Simulation summary

gas-phase dissociation TaCl(OMe) → Ta(OMe) + Cl / B2GP-PLYP-D3(BJ)//ωB97X-D3(BJ) (remark: not checked against measurements; a ground state's spin is unsure; spin-contaminated) / bond dissociation energy at 0 K 5.47 eV
gas-phase dissociation HNEtMe → C2H5 + NHMe, parent molecule: ethylmethylamine / ωB97M-V//ωB97X-D3(BJ) (remark: not checked against measurements) / bond dissociation energy at 0 K 3.44 eV
gas-phase dissociation SiMe2(iBu) → SiMe(iBu) + CH3 / ωB97M-V//ωB97X-D3(BJ) (remark: not checked against measurements) / bond dissociation energy at 0 K 2.56 eV
SnI + Br channel of gas-phase SnBrI dissociation / ωB97M-V//ωB97X-D3(BJ) (remark: not checked against measurements) / bond dissociation energy at 0 K 3.18 eV